Computed values

[PBE0-D3(BJ)//ωB97X-D3(BJ)] gaseous Co(NO), name: nitrosylcobalt (remark: the triplet is spin-contaminated, so the true gap may differ much; a ground state's spin is unsure; lacks the spin-orbit correction): singlet-to-triplet electronic energy change = 0.00 eV
[r²SCAN + transition-state theory with a kT/h prefactor] missing O atom near the interface of amorphous SiO₂ with amorphous InGaZnO₄, 0.8 Å into the amorphous InGaZnO4 from interface 1, total charge +2, reaction: among the atoms of H in the O vacancy + H on a nearby anion, a step that breaks In-O, Zn-O, Zn-O, O-H and Si-H and forms Ga-O, In-O, Zn-O, O-H and Si-H (remark: one path at one site in one model; a more direct path may be much lower; more than one step, with one saddle converged; the reactants have a lower arrangement; not checked against measurements): log10(k_f/s⁻¹) with zero-point energy correction at 125 °C = 10.0, log10(k_f/s⁻¹) with zero-point energy correction at 400 °C = 11.4
[a collision-limit estimate on ωB97M(2)//PBE0-D3(BJ)] gas-phase reaction Se(SiMe3)2 → Se(SiMe3) + SiMe3 (remark: not checked against measurements): upper limit of log10 k∞ (k∞ in s⁻¹) at 200 °C = -19.3, upper limit of log10 k∞ (k∞ in s⁻¹) at 300 °C = -12.5, upper limit of log10 k∞ (k∞ in s⁻¹) at 400 °C = -7.7
[ωB97M-V//ωB97X-D3(BJ)] gaseous Ti(tBu)Cl3, name: (tert-butyl)trichlorotitanium: proportion of C 2p character in the vertically ionised molecular orbital = 47 %, proportion of Ti 3d character in the vertically ionised molecular orbital = 27 %, proportion of H 1s character in the vertically ionised molecular orbital = 15 %, proportion of Cl 3p character in the vertically ionised molecular orbital = 4 %, rms radius of the orbital vacated by ionization without geometry relaxation = 1.8 Å
[TASK on r²SCAN geometries] carborundum (P6₃mc, No. 186), SSSF (1,3) on (0001), 4H polytype, Zhdanov numbers counted towards the Si face, repeated every 50 Å (remark: not checked against measurements): theoretical band gap of the perfect crystal = 2.961 eV
[B2GP-PLYP-D3(BJ)//ωB97X-D3(BJ)] gas-phase dissociative electron attachment e⁻ + MoO2Cl(OEt) → MoO2(OEt)⁻ + Cl (remark: not checked against measurements): E_th (thermochemical, 0 K) = 2.73 eV
[HSE06 on r²SCAN geometries] a-In₂O₃, O atom (bonded to 4 In; 3.92 Å from the defect) at interstitial H (charge +1; as a hydroxyl; nearest metals In at 2.5 Å, In at 2.6 Å, In at 2.9 Å, In at 3.1 Å and In at 3.3 Å) (remark: such values missed their lab check; a learned potential made the glass; the structure isn't a minimum in HSE06): ¹⁷O QCC (C_Q) = 2.32 MHz
[rev-vdW-DF2] CH₃I on the mixed aluminum/nickel-terminated NiAl (110) surface (remark: this method missed its lab check): adsorption energy E_ads (negative = bound) = -0.49 eV, E_form (ref. CH₄(g), HI(g), H₂(g)) = 0.17 eV